Formula	System	Functional	Remark	Result
amorphous gallium zinc oxide with an atomic Ga:Zn ratio of 5:1	O atom (bonded to 2 Ga and 1 Zn; to 3 Ga and 1 Zn without the defect; 3.21 Å from the defect) at interstitial H (charge -1; as H on metal; nearest metals Zn at 1.7 Å, Ga at 1.7 Å, Ga at 2.6 Å, Ga at 2.6 Å and Ga at 3.3 Å)	HSE06 on r2SCAN geometries	such values missed their lab check; a learned potential made the glass; usually not the lowest form at this charge	quadrupole coupling C_Q of ¹⁷O -2.88 MHz
bare β-Ga2O3(010)	ordered monolayer of the phosphonic acid C18H39O3P (R-PO(OH)2 → RPO3H* + H*, R = octadecyl, H* on a surface anion), 4.37 molecules per nm², 3 per cell	optB88-vdW on rev-vdW-DF2 geometries	not checked against measurements; the uncoated surface has a lower, rebuilt form; protons moved, so the layer isn't quite the equation's product	reaction energy per molecule (from the uncoated surface and the gas, negative if favourable) -5.41 eV
bare W(100)	one impact of a neutral 25 eV He atom, incident along the normal, on a line that passes 1.21 Å from W at the top and 1.58 Å from W at the top, slab at 0 K, depths below the host's highest atom, negative above it	r2SCAN molecular dynamics	one trajectory, not a mean	gain in potential energy (at 0.4 fs) 0.05 eV; gain in potential energy (at 2.3 fs) 0.19 eV; gain in potential energy (at 4.1 fs) 0.56 eV; gain in potential energy (at 6 fs) 1.63 eV; gain in potential energy (at 8 fs) 5.94 eV; gain in potential energy (at 10.3 fs) 9.85 eV
bare tetragonal SrTiO3(001), TiO2-ended	ordered monolayer of the sulfonic acid C4H10O3S (R-SO3H → RSO3* + H*, R = butyl, H* on a surface anion), packing density 3.3 molecules/nm², 1 per supercell	rev-vdW-DF2	this kind of calculation missed its lab check	monolayer thickness (from the uncoated surface's top atom to the molecules', not counting H) 5.8 Å
OH-terminated α-cristobalite SiO2(101) with 4.9 single Si-OH groups per nm²	band of the antisymmetric Si-O stretch of O bonded to C and Si (mixed with the O-C stretch of CH3 bonded to O; one mode per cell) at the reacting site after the step O-H* + SiPh(OMe)3 → O-SiPh(OMe)2* + MeOH, 1.6 nm² supercell	PBEsol	another conformer than in r2SCAN+rVV10; the product may have lower forms	mean length of the stretching bonds 1.651 Å
In-Ga-Zn oxide (amorphous, 3:1:1 metal atomic ratio)	Zn atom (bonded to 5 O; to 4 O without the defect; 3.52 Å from the defect) at an O vacancy (charge +2; the missing O was bonded to 3 In; nearest metals In at 2.4 Å, In at 2.5 Å, In at 3.0 Å, Zn at 3.1 Å and In at 3.2 Å)	LAK on r2SCAN geometries	such values missed their lab check; a learned potential made the glass	quadrupole coupling C_Q of ⁶⁷Zn 16.1 MHz
bare (10-10) surface of GaN	band of the C-H stretch of CH3 bonded to N (one mode per cell) at the reacting site after the step Hf(NMe2)4 → Hf(NMe2)3* + NMe2*, 1.0 nm² supercell	PBEsol	the product may have lower forms	mean length of the stretching bonds 1.103 Å
clean β-Si3N4(0001) slab	C atom (bonded to 3 H and C; C-C 1.53 Å) of intact adsorbed GaEt3, areal coverage of 0.67 per square nanometer	r2SCAN+rVV10	the surface is metastable, as it has a lower form; partly dissociated, with a bond stretched by over 18%; at best metastable, as a reacted form is lower	bond length C-H 1.09 Å; height above the adsorbate-free surface's top heavy atom 2.7 Å